Computed values

Calculations on the reaction Si-C + HCl → Si-Cl + H-C of one molecule with one Si-C bond in H-containing amorphous SiOCN (11 at.% H, simulated as Si40O40N18C10H14) (one bond selected for low ETS, r = 1.98 Å, θ(Si–C–X) = 101°/102°/140°, nearest neighbors of attacked Si: 3 O and 1 C, of leaving C: 2 H and 2 Si) with transition-state theory on r²SCAN+rVV10 (remark: not checked against measurements; the glass is a bond-switching model; may be several orders of magnitude too high; includes a lasting rearrangement of the glass; a higher saddle may lie on the way; no tunnelling or back reaction) yield a log10 of the rate per bond in s⁻¹ (in equilibrium with the gas at 1 bar, 25 °C) of -8.0.
With rev-vdW-DF2, we obtain for the band of the C-C stretch of CH bonded to two C and Hf (the lower in wavenumber of 2 such; one mode per cell) at the reacting site before the step O-H* + O-Hf(C5H5)(NMe2)2* → (O)2Hf(C5H5)(NMe2)* + HNMe2 (earlier: HfCp(NMe2)3 binds at O-H and loses NMe2 as HNMe2) on a-SiO2 terminated by OH at an areal density of 4.1 nm⁻² (supercell cross-section 1.5 nm²) (remark: one small patch, and a learned potential made the glass) a mean length of the stretching bonds of 1.421 Å.